Computed values

According to GGA-PBEsol, intermetallic LuY(10-10) in R-3m, No. 166 (film thickness 4.0 Å) has an average nearest-neighbour interatomic distance of 3.280 Å, a distance between the top and bottom atomic planes of the slab of 2.667 Å and a smallest interatomic separation of 3.105 Å.

According to GGA-PBEsol, the (010) facet of cobalt nickel silicide CoNiSi2 in Pmc2_1, No. 26 (film thickness 11.5 Å) has a near-Fermi-level density of states (DOS, window half-width ≈ 0.2 eV) of 0.492 states/eV per atom.

According to r²SCAN, TiSn3S4Te4 in C2/m, No. 12 has a volume of 27.9 Å³ per atom.

According to GGA-PBEsol, C substituting for N (site 3 of 6) in GaSc2Al3N6 in Amm2 (8.33% C) has a length of lattice vector a of 4.308 Å, a lattice parameter b of 4.292 Å, a unit-cell parameter c of 12.58 Å, an average nearest-neighbor distance at the 6-coordinate dopant site of 2.130 Å and a volume change per atom of 1.102 %.

According to GGA-PBEsol, the hafnium titanium nitride HfTiN2 in P2/m, No. 10 has a volume of 10.4 Å³ per atom.

According to GGA-PBEsol, a neutral Ge-site vacancy (VGe) (site 4 of 5) in Ge5Si7 in P1, No. 1 (supercell of 24 atoms) has a calculated electronic gap between occupied and empty levels of 0.000 eV.

According to EAM (force field), intermetallic CoPd3(111) in Pm-3m, No. 221 (film thickness 4.5 Å) has a specific surface energy of 1.59 J m⁻².

According to BLYP, hexagonal NiSe(10-10) (film thickness 15.8 Å) has a work function of 4.91 eV.

According to r²SCAN, the (11-20) surface of Al2NP in R-3m (6.3 Å film) has a work function of 4.39 eV.

According to r²SCAN, N substituting for C (next to 3 Nb and 3 Ta) in Ti2NbTa2C5 in R3m (20% N) (remark: doubtful: the average over energy may be far from the value at the Fermi level itself, and can even change the other way) has a near-Fermi-level density of states (DOS, window half-width ≈ 0.4 eV) of 0.304 states/eV per atom.

At the PBE+D3(BJ) level, Mn incorporated on the Li sublattice (MnLi) in LiOH in P4/nmm, No. 129 (1-in-8 doping, with -1% equibiaxial strain parallel to (001)) shows a calculated widest DOS gap near the Fermi level EF of 1.936 eV and a calculated electronic gap between occupied and empty levels of 0.000 eV.

According to LDA, the (100) facet of lanthanum palladium antimonide LaPd2Sb2 in P4/nmm, No. 129 (film thickness 9.2 Å) has a specific surface energy of 0.96 J m⁻².